At the DFT-r2SCAN level, a (010)-oriented lead hafnate surface (space group P21/m) (t_film = 10.3 Å) shows an ionization energy of 5.3 eV. According to DFT-r2SCAN, S substituting for O (next to 2 Ni) in Y2Ni2O7 (space group Fd-3m) (1 in 28) (remark: doubtful) has a substitution energy of 3.2 eV. According to N12-SX, a (110)-oriented film of SrCaSn (t ≈ 11 Å, outermost Ca atoms replaced with Mg) has an electron affinity of 2.7 eV. According to DFT-PBEsol, the Ga(Si) defect in HfRh4Zn2Si (space group P4/mmm) (1 in every 4 substituted) has a substitution energy of 0.2 eV. According to PBEsol+DMFT, MgYCoCu3 (space group R3m) has a largest lasting moment of a d shell in the paramagnet of 0.272 μB, a largest instantaneous moment of a d shell of 1.424 μB and a mass enhancement of the quasiparticles of 1.210. According to HSEsol, the (100) surface of CsAgBiCl6 (space group C2) (3.6 Å film) (remark: doubtful: the average over energy may be far from the value at the Fermi level itself, and can even change the other way) has a density of states within about 0.2 eV of the Fermi level of 0.626 states/eV per atom. According to TPSS, the Sb(As) defect (next to 3 Hf and 3 Y) in Y5Hf3As8 (space group R-3m) (1 in every 16 substituted) has a density of states within about 0.4 eV of the Fermi level of 0.319 states/eV per atom. According to SG4, a (010)-oriented Hf3RhCo2 surface (space group Cmmm) (t_film = 13.4 Å) has a density of states within about 0.2 eV of the Fermi level of 0.877 states/eV per atom. At the DFT-PBEsol level, the neutral V(O) defect (next to 3 Mg and 3 Ni) in Mg2NiO3 (space group P-3m1) (54 atoms per supercell) shows a theoretical widest gap near the Fermi level of 0.510 eV and a theoretical gap between filled and empty levels of 0.000 eV. According to r²SCAN+D4, F substituting for O (site 4 of 4) in LaBiO4 (space group P21/c) (1 in 16) (remark: doubtful) has a net spin moment of the cell of 0.500 μB and a largest spin moment on one atom of 0.073 μB. According to DFT-PBEsol, the Sc(Mn) defect in manganese aluminum (space group Pm-3m) (1 in every 16 substituted) has a density of states within about 0.4 eV of the Fermi level of 0.873 states/eV per atom, a spin polarisation near the Fermi level of -69.48 %, a net spin moment of the cell of 26.65 μB and a largest spin moment on one atom of 2.478 μB. According to DFT-HSE06, indium niobate (space group P2/c) has a theoretical smallest direct gap of 5.025 eV.